## Cu$_{2}$Y$_{3}$ in P4/mbm
r2SCAN results
bare Drude plasma energy: 2.75 eV
lowest bare plasma energy over all polarisations: 2.67 eV
lowest plasmon excitation energy: 12.23 eV
−ε$_{1}$/ε$_{2}$ at 633 nm: 0.64
total solar absorptance of an opaque surface: 42 %
luminous transmittance of a 10 nm thick film: 38 %

## AuV$_{2}$N in R$\bar{3}$m
r2SCAN results
bare Drude plasma energy: 3.63 eV
lowest bare plasma energy over all polarisations: 2.83 eV
lowest plasmon excitation energy: 13.22 eV
total solar absorptance of an opaque surface: 40 %
luminous transmittance of a 10 nm thick film: 17 %
spectral width of the indefinite-permittivity range: 0.00 eV